DFT results

Experiment gives SnS2 (P-3m1) an electron affinity of 4.2 eV.
Task: estimate the DFT (LDA) result for a free-standing 2D crystal of berndtite (SnS₂) in P3̄m1 (1-layer).
Answer: electron affinity 5.53 eV

Task: estimate the DFT (LDA) result for a free-standing 2D crystal of HfSSe in P2₁/m (1-layer).
Answer: electron affinity 5.37 eV

Task: estimate the PBE+D3(BJ) result for the (112̄0) surface of Al₄P₃As in R3m (film 7.9 angstroms in thickness).
Answer: electron affinity 4.30 eV

Task: estimate the revTPSS result for the (0 0 1) surface of rutile GeO₂ (film 5.8 angstroms in thickness).
Answer: electron affinity 5.77 eV